First-principles data

With LAK on r2SCAN geometries, we obtain for an O atom (bonded to 4 Zn; to 5 Zn without the defect; 3.05 Å from the defect) at interstitial H (charge -1; as a hydroxyl; nearest metals Zn at 2.4 Å, Zn at 2.6 Å, Zn at 2.7 Å, Zn at 2.7 Å and Zn at 2.7 Å) in amorphous GaZnO_x (Ga/Zn = 1/5) (remark: such values missed their lab check; a learned potential made the glass; metals trap two of the electrons, and in HSE06 such forms are almost never as stable as charge +1; includes a lasting rearrangement of the glass) a nuclear quadrupole coupling constant C_Q of ¹⁷O of 2.58 MHz.
Calculations on an O atom (bonded to 3 In; 2.89 Å from the defect) at an O vacancy with two H 2.1 and 4.1 Å away (charge +2; as one H on metal and a hydroxyl; the missing O was bonded to 1 In and 2 Ga; the metals nearest to the vacant site are Ga at 2.4 Å, In at 2.5 Å, Ga at 2.6 Å, In at 3.2 Å and In at 3.3 Å) in amorphous multicomponent oxide with In, Ga and Zn cations in a mole ratio of 3:2:1 with LAK on r2SCAN geometries (remark: such values missed their lab check; a learned potential made the glass) yield a nuclear quadrupole coupling constant C_Q of ¹⁷O of 4.24 MHz.
Calculations on an O atom (bonded to 1 In and 2 Ga; 2.64 Å from the defect) at an O vacancy (charge 0; the missing O was bonded to 2 Ga and 1 Zn; nearest metals Ga at 0.9 Å, Ga at 2.0 Å, Zn at 2.2 Å, Zn at 2.9 Å and Ga at 3.2 Å) in amorphous multicomponent oxide with In, Ga and Zn cations in a mole ratio of 2:3:1 with r2SCAN (remark: such values missed their lab check; a learned potential made the glass; includes a lasting rearrangement of the glass) yield a nuclear quadrupole coupling constant C_Q of ¹⁷O of -4.85 MHz and a quadrupole asymmetry parameter η of 0.81.
Calculations on an O atom (bonded to 1 In and 3 Zn at 1.93 to 2.18 Å) in amorphous In-Zn oxide (In:Zn = 1:5) (defect-free, quenched sample 3) with r2SCAN (remark: such values missed their lab check; a learned potential made the glass) yield a nuclear quadrupole coupling constant C_Q of ¹⁷O of -4.63 MHz and a quadrupole asymmetry parameter η of 0.47.
With HSE06 on r2SCAN geometries, we obtain for an O atom (bonded to 2 Ga and 1 Zn; 3.01 Å from the defect) at an O vacancy (charge 0; the missing O was bonded to 2 In, 1 Ga and 1 Zn; nearest metals Zn at 1.7 Å, In at 2.1 Å, In at 2.1 Å, Ga at 2.5 Å and In at 3.3 Å) in amorphous multicomponent oxide with In, Ga and Zn cations in a mole ratio of 1:2:1 (remark: such values missed their lab check; a learned potential made the glass) a nuclear quadrupole coupling constant C_Q of ¹⁷O of 6.24 MHz.
Calculations on an O atom (bonded to 4 In at 2.09 to 2.41 Å) in non-crystalline In2O3 (defect-free, quenched sample 5) with HSE06 on r2SCAN geometries (remark: such values missed their lab check; a learned potential made the glass) yield a nuclear quadrupole coupling constant C_Q of ¹⁷O of -3.24 MHz.
Calculations on an O atom (bonded to 1 In and 2 Ga; to 2 In and 1 Ga without the defect; 1.89 Å from the defect) at an O vacancy holding one H (charge +1; as H on metal; the missing O was bonded to 3 Ga; nearest metals Ga at 1.9 Å, Ga at 1.9 Å, Ga at 2.6 Å, In at 3.2 Å and Ga at 3.3 Å) in amorphous InGaO_x (In/Ga = 1/2) with HSE06 on r2SCAN geometries (remark: such values missed their lab check; a learned potential made the glass) yield a nuclear quadrupole coupling constant C_Q of ¹⁷O of 5.94 MHz.
With HSE06 on r2SCAN geometries, we obtain for an O atom (bonded to 3 Ga; 1.93 Å from the defect) at an O vacancy holding two H (charge +2; as one H on metal and a hydroxyl; the missing O was bonded to 2 Ga and 1 Zn; nearest metals Ga at 1.8 Å, Ga at 1.9 Å, Zn at 2.6 Å, Ga at 2.9 Å and Ga at 3.7 Å) in amorphous multicomponent oxide with In, Ga and Zn cations in a mole ratio of 1:4:1 (remark: such values missed their lab check; a learned potential made the glass) a nuclear quadrupole coupling constant C_Q of ¹⁷O of 5.19 MHz.
Calculations on an O atom (bonded to 1 In and 3 Zn at 1.94 to 2.30 Å) in amorphous InZnO_x (In/Zn = 2/1) (defect-free, quenched sample 6) with r2SCAN (remark: such values missed their lab check; a learned potential made the glass) yield a nuclear quadrupole coupling constant C_Q of ¹⁷O of -2.80 MHz and a quadrupole asymmetry parameter η of 0.47.
Calculations on an O atom (bonded to 1 Ga and 2 Zn; 3.64 Å from the defect) at an O vacancy (charge +2; the missing O was bonded to 3 Ga; nearest metals Ga at 1.8 Å, Ga at 2.2 Å, Ga at 2.5 Å, Zn at 2.9 Å and Zn at 3.8 Å) in amorphous Ga-Zn oxide (Ga:Zn = 1:1) with r2SCAN (remark: such values missed their lab check; a learned potential made the glass; includes a lasting rearrangement of the glass) yield a nuclear quadrupole coupling constant C_Q of ¹⁷O of 5.61 MHz and a quadrupole asymmetry parameter η of 0.30.
With r2SCAN, we obtain for an O atom (bonded to 1 In and 3 Zn; to 2 In and 2 Zn without the defect; 3.91 Å from the defect) at an O vacancy holding one H (charge -1; as H on metal; the missing O was bonded to 1 In and 3 Zn; nearest metals Zn at 1.7 Å, In at 1.8 Å, Zn at 2.2 Å, Zn at 2.5 Å and Zn at 3.5 Å) in amorphous multicomponent oxide with In, Ga and Zn cations in a mole ratio of 1:1:2 (remark: such values missed their lab check; a learned potential made the glass; it may ionize in a larger cell; metals trap two of the electrons, and in HSE06 such forms are almost never as stable as charge +1) a nuclear quadrupole coupling constant C_Q of ¹⁷O of -2.29 MHz and a quadrupole asymmetry parameter η of 0.24.
With r2SCAN, we obtain for an O atom (bonded to 3 In and 1 Ga; 3.00 Å from the defect) at an O vacancy with one H 2.8 Å away (charge -1; as H on metal; the missing O was bonded to 2 In, 1 Ga and 1 Zn; the metals nearest to the vacant site are In at 1.5 Å, In at 2.1 Å, Zn at 2.2 Å, Ga at 2.2 Å and Ga at 3.4 Å) in amorphous multicomponent oxide with In, Ga and Zn cations in a mole ratio of 3:1:2 (remark: such values missed their lab check; a learned potential made the glass; metals trap two of the electrons, and in HSE06 such forms are almost never as stable as charge +1; the sign means little, as η is near 1) a nuclear quadrupole coupling constant C_Q of ¹⁷O of -1.14 MHz and a quadrupole asymmetry parameter η of 0.90.
Calculations on an O atom (bonded to 1 In and 2 Ga; 3.38 Å from the defect) at an O vacancy holding one H (charge +1; as H on metal; the missing O was bonded to 3 In and 1 Zn; nearest metals In at 2.0 Å, In at 2.1 Å, Zn at 2.5 Å, In at 2.6 Å and Zn at 3.2 Å) in amorphous In-Ga-Zn oxide (In:Ga:Zn = 2:1:3) with LAK on r2SCAN geometries (remark: such values missed their lab check; a learned potential made the glass) yield a nuclear quadrupole coupling constant C_Q of ¹⁷O of 4.45 MHz.
With HSE06 on r2SCAN geometries, we obtain for an O atom (bonded to 3 Ga at 1.84 to 2.15 Å) in amorphous In-Ga oxide (In:Ga = 1:5) (defect-free, quenched sample 4) (remark: such values missed their lab check; a learned potential made the glass) a nuclear quadrupole coupling constant C_Q of ¹⁷O of 5.78 MHz.
Calculations on an O atom (bonded to 2 In and 2 Zn; 3.10 Å from the defect) at an O vacancy with one H 2.8 Å away (charge -1; as H on metal; the missing O was bonded to 2 In and 1 Zn; the metals nearest to the vacant site are In at 1.8 Å, Zn at 1.9 Å, In at 2.5 Å, Zn at 2.7 Å and In at 3.6 Å) in amorphous InZnO_x (In/Zn = 5/1) with r2SCAN (remark: such values missed their lab check; a learned potential made the glass; it may ionize in a larger cell; metals trap two of the electrons, and in HSE06 such forms are almost never as stable as charge +1) yield a nuclear quadrupole coupling constant C_Q of ¹⁷O of -3.61 MHz and a quadrupole asymmetry parameter η of 0.64.
With HSE06 on r2SCAN geometries, we obtain for an O atom (bonded to 2 In and 2 Zn; 3.95 Å from the defect) at interstitial H (charge -1; as H on metal; nearest metals Zn at 1.8 Å, In at 1.9 Å, In at 2.3 Å, Zn at 2.8 Å and Zn at 3.2 Å) in amorphous In-Zn oxide (In:Zn = 1:2) (remark: such values missed their lab check; a learned potential made the glass; usually not the lowest form at this charge; includes a lasting rearrangement of the glass; the sign means little, as η is near 1) a nuclear quadrupole coupling constant C_Q of ¹⁷O of 1.98 MHz.